DFT results

Formula; Case; Theory; Remark; Result
amorphous SiO2 with 4.1 Si-CH3 per nm²; "C atom (in C3H6O; bonded to O and 2 C, and to C of the surface) of reacted acetone (turned into C4H9O (with CH3 from the slab, on Si)), coverage 0.69 per nm²"; HSE06 ΔSCF on r2SCAN+rVV10 geometries; "its lab check passed, but had no case like this; one small patch, and a learned potential made the glass; other products may be lower"; C 1s BE (vs. E_vac of the adsorbate-free surface, one-point calibration to experiment) 292.01 eV
Rh(111) (clean surface); "C atom (in C2H5; bonded to 3 H and C) of reacted ZnEt2 (split into C2H5Zn (on Rh) and C2H5 (on Rh)), surface concentration Γ = 1.01 nm⁻²"; PBEsol ΔSCF on r2SCAN+rVV10 geometries; "its lab check passed, but had no case like this; other products may be lower"; binding energy of the C 1s photoemission line (zero at the Fermi level, calibrated using one measured line) 284.07 eV
Ir(111) (clean surface); "C atom (in C8H13Pt; bonded to 3 H and C) of the adsorbed product of the step Pt(MeCp)Me3 → Pt(MeCp)Me2* + Me*, surface concentration Γ = 0.98 nm⁻²"; PBEsol ΔSCF on r2SCAN+rVV10 geometries; "its lab check passed, but had no case like this; the product may have lower forms"; binding energy of the C 1s photoemission line (zero at the Fermi level, calibrated using one measured line) 284.34 eV
clean amorphous InGaZnO4; "C atom (bonded to 2 F and C, and to O of the surface; one of 2 alike) of intact adsorbed hexafluorobutadiene, surface concentration Γ = 0.86 nm⁻²"; HSE06 ΔSCF on r2SCAN+rVV10 geometries; "its lab check passed, but had no case like this; one small patch, and a learned potential made the glass; a bond of the surface opens"; C 1s BE (vs. E_vac of the adsorbate-free surface, one-point calibration to experiment) 296.50 eV
amorphous HfO2 with 6.7 OH per nm²; "C atom (bonded to 3 H and C; one of 4 alike) of intact adsorbed SiH3(NiPr2), coverage 0.84 per nm²"; r2SCAN ΔSCF on r2SCAN+rVV10 geometries; "its lab check passed, but had no case like this; one small patch, and a learned potential made the glass"; C 1s BE (vs. E_vac of the adsorbate-free surface, one-point calibration to experiment) 289.83 eV
W(110) (clean surface); "C atom (bonded to 3 F and C; C-F 1.34 to 1.35 Å, C-C 1.51 Å) of intact adsorbed hexafluoroacetylacetone (enol), surface concentration Γ = 0.88 nm⁻²"; PBEsol ΔSCF on r2SCAN+rVV10 geometries; its lab check passed, but had no case like this; binding energy of the C 1s photoemission line (zero at the Fermi level, calibrated using one measured line) 291.23 eV
Cu(111) (clean surface); "C atom (bonded to 3 H and C; one of 4 alike) of intact adsorbed SiH3(NiPr2), surface concentration Γ = 1.14 nm⁻²"; r2SCAN ΔSCF on r2SCAN+rVV10 geometries; "its lab check passed, but had no case like this; at best metastable, as a reacted form is lower; the hole is probably overscreened in this small cell"; binding energy of the C 1s photoemission line (zero at the Fermi level, calibrated using one measured line) 284.58 eV
hydroxylated α-Al2O3(0001), with 15.3 bridging OH per nm²; "C atom (in C3H8HfN; bonded to 2 H, N and C) of the adsorbed product of the step O-H* + (O)2Hf(NEtMe)2* → (O)3Hf(NEtMe)* + HNEtMe (earlier: Hf(NEtMe)4 binds at O-H and loses NEtMe as HNEtMe, then the grafted group loses NEtMe as HNEtMe to another O-H), coverage 0.73 per nm²"; HSE06 ΔSCF on r2SCAN+rVV10 geometries; "its lab check passed, but had no case like this; the product may have lower forms"; C 1s BE (vs. E_vac of the adsorbate-free surface, one-point calibration to experiment) 289.87 eV
NiSi(010) (clean surface, Pnma indexing, b = shortest axis); "C atom (in C4H10AlO; bonded to 3 H and Al) of reacted AlMe2(OiPr) (split into C4H10AlO (on Ni and Si) and CH3 (on Si)), surface concentration Γ = 0.44 nm⁻²"; PBEsol ΔSCF on r2SCAN+rVV10 geometries; "its lab check passed, but had no case like this; the thin slab distorts; the surface is metastable, as it has a lower form; other products may be lower"; binding energy of the C 1s photoemission line (zero at the Fermi level, calibrated using one measured line) 283.43 eV
OH-terminated anatase TiO2(001) (4.7 terminal OH nm⁻²); "C atom (in C5H16NSi, which has no bond to the surface; bonded to 3 H and Si; C-Si 1.86 Å) of reacted SiMe3(NMe2) (turned into C5H16NSi (with H from the slab, with no bond to the surface)), surface concentration Γ = 0.78 nm⁻²"; PBEsol ΔSCF on r2SCAN+rVV10 geometries; "its lab check passed, but had no case like this; the real surface's full reconstruction is left out; other products may be lower"; C 1s BE (vs. E_vac of the adsorbate-free surface, one-point calibration to experiment) 291.03 eV
bare, unpassivated (110) RuAl; C atom (bonded to 2 H and 2 C) of intact adsorbed EtCOOH, surface concentration Γ = 1.00 nm⁻²; RPBE ΔSCF on r2SCAN+rVV10 geometries; its lab check passed, but had no case like this; binding energy of the C 1s photoemission line (zero at the Fermi level, calibrated using one measured line) 285.11 eV
Si(100)-(2×1) with one OH and one H coadsorbed on each dimer in a non-alternating arrangement along the row; "C atom (bonded to 3 H and Al; one of 3 alike) of intact adsorbed AlMe3, surface concentration Γ = 0.85 nm⁻²"; PBEsol ΔSCF on r2SCAN+rVV10 geometries; "its lab check passed, but had no case like this; at best metastable, as a reacted form is lower"; C 1s BE (vs. E_vac of the adsorbate-free surface, one-point calibration to experiment) 287.23 eV
gaseous triisopropoxyborane (B(OiPr)3); "C atom (bonded to 3 H and C; one of 6 alike), one molecule in free space"; r2SCAN ΔSCF on r2SCAN+rVV10 geometries; -; "C 1s binding energy (referenced to the vacuum level, calibrated to one measured line) 290.30 eV; C 1s binding energy shift relative to C bonded to 4 H in gas-phase CH4 -0.54 eV; initial-state part of BE(C 1s) − BE(1s of C bonded to 4 H in CH4 gas) 0.15 eV; screening contribution to the C 1s binding energy shift with respect to C bound to 4 H atoms in gaseous CH4 -0.69 eV"
Co(0001) (clean surface); "C atom (in CH3O2S; bonded to 3 H and S) of reacted MeSO3H (split into CH3O2S (on Co) and OH (on Co)), surface concentration Γ = 1.19 nm⁻²"; PBEsol ΔSCF on r2SCAN+rVV10 geometries; "its lab check passed, but had no case like this; other products may be lower"; binding energy of the C 1s photoemission line (zero at the Fermi level, calibrated using one measured line) 285.14 eV
bare, unpassivated (100) TiN; C atom (bonded to 3 H and C) of intact adsorbed Pt(MeCp)Me3, surface concentration Γ = 0.86 nm⁻²; RPBE ΔSCF on r2SCAN+rVV10 geometries; "its lab check passed, but had no case like this; partly dissociated, with a bond stretched by over 18%"; binding energy of the C 1s photoemission line (zero at the Fermi level, calibrated using one measured line) 285.70 eV
Ru(0001), with a quarter layer of O in hcp hollows (2×2); "C atom (in CH3O3S; bonded to 3 H and S) of reacted MeSO3H (split into CH3O3S (on Ru) and H (on O)), coverage 0.99 per nm²"; RPBE ΔSCF on r2SCAN+rVV10 geometries; "its lab check passed, but had no case like this; other products may be lower; the hole is probably overscreened in this small cell"; binding energy of the C 1s photoemission line (zero at the Fermi level, calibrated using one measured line) 286.41 eV
amorphous Si3N4 (NH2: 4.3 nm⁻², NH: 4.3 nm⁻²); C atom (bonded to H, O and 2 C) of intact adsorbed AlMe2(OiPr), surface concentration Γ = 0.86 nm⁻²; PBEsol ΔSCF on r2SCAN+rVV10 geometries; "its lab check passed, but had no case like this; one small patch, and a learned potential made the glass; the surface is metastable, as it has a lower form"; C 1s BE (vs. E_vac of the adsorbate-free surface, one-point calibration to experiment) 290.20 eV
bare Al(111); "C atom (in C2H6Ga; bonded to 3 H and Ga; one of 2 alike) of reacted GaMe3 (split into C2H6Ga (on Al) and CH3 (on Al)), coverage 0.91 per nm²"; PBEsol ΔSCF on r2SCAN+rVV10 geometries; "its lab check passed, but had no case like this; other products may be lower"; binding energy of the C 1s photoemission line (zero at the Fermi level, calibrated using one measured line) 283.53 eV
bare Mo(110); C atom (bonded to H, 2 C and Mo, and to 2 Mo of the surface) of intact adsorbed Mo(C6H6)2, coverage 0.89 per nm²; PBEsol ΔSCF on r2SCAN+rVV10 geometries; "its lab check passed, but had no case like this; partly dissociated, with a bond stretched by over 18%; at best metastable, as a reacted form is lower"; binding energy of the C 1s photoemission line (zero at the Fermi level, calibrated using one measured line) 285.06 eV
gaseous (di-sec-butylamino)silane (SiH3(NsBu2)); "C atom (bonded to 3 H and C; C-C 1.53 Å; one of 2 alike), one molecule in free space"; r2SCAN ΔSCF on r2SCAN+rVV10 geometries; -; "C 1s binding energy (referenced to the vacuum level, calibrated to one measured line) 290.11 eV; C 1s binding energy shift relative to C bonded to 4 H in gas-phase CH4 -0.73 eV; initial-state part of BE(C 1s) − BE(1s of C bonded to 4 H in CH4 gas) 0.14 eV; screening contribution to the C 1s binding energy shift with respect to C bound to 4 H atoms in gaseous CH4 -0.87 eV"
bare, unpassivated (10-10) GaN; "C atom (in CH3O; bonded to 3 H and O) of reacted MeOH (split into CH3O (on Ga) and H (on N)), surface concentration Γ = 1.01 nm⁻²"; PBEsol ΔSCF on r2SCAN+rVV10 geometries; "its lab check passed, but had no case like this; other products may be lower"; C 1s BE (vs. E_vac of the adsorbate-free surface, one-point calibration to experiment) 290.23 eV
gaseous tetraisopropoxohafnium (Hf(OiPr)4); "C atom (bonded to 3 H and C; one of 8 alike), isolated molecule"; HSE06 ΔSCF on r2SCAN+rVV10 geometries; its lab check passed, but lacked some of these elements; "C 1s binding energy (referenced to the vacuum level, calibrated to one measured line) 290.19 eV; C 1s binding energy shift relative to C bonded to 4 H in gas-phase CH4 -0.65 eV"
gaseous trimethyl(methylcyclopentadienyl)platinum (Pt(MeCp)Me3); "C atom (bonded to H, 2 C and Pt; C-C 1.43 Å, C-Pt 2.33 Å; one of 2 alike), one molecule in free space"; r2SCAN ΔSCF on r2SCAN+rVV10 geometries; its lab check passed, but lacked some of these elements; "C 1s binding energy (referenced to the vacuum level, calibrated to one measured line) 289.97 eV; C 1s binding energy shift relative to C bonded to 4 H in gas-phase CH4 -0.87 eV; initial-state part of BE(C 1s) − BE(1s of C bonded to 4 H in CH4 gas) 0.98 eV; screening contribution to the C 1s binding energy shift with respect to C bound to 4 H atoms in gaseous CH4 -1.85 eV"
gaseous 1-isopropylcyclopentadiene (iPrCpH); C atom (bonded to 3 C), isolated molecule; PBEsol ΔSCF on r2SCAN+rVV10 geometries; -; "C 1s binding energy (referenced to the vacuum level, calibrated to one measured line) 289.97 eV; C 1s binding energy shift relative to C bonded to 4 H in gas-phase CH4 -0.87 eV"